Compound  System  Method  Remark  net growth per cycle (GPC) of Mo at 200 °C [atoms/nm²]  net growth per cycle (GPC) of Si at 200 °C [atoms/nm²]
thermal ALD of MoSi2 on Si-terminated tetragonal MoSi2(112) from MoO2Br2, then SiH3Cl  doses: 10 Pa for 2 s then 100 Pa for 10 s, with 5 s purges  a mean-field microkinetic model on rev-vdW-DF2 (worse than guessing on published processes)  this model missed its lab check; some by-products' volatility is assumed; saturation is unsure, as dense layers rebuild the surface; no growth of MoSi2, with solid SiO2 favoured; that may be false, as this functional puts deposition too far uphill; not yet steady  0.030  0.059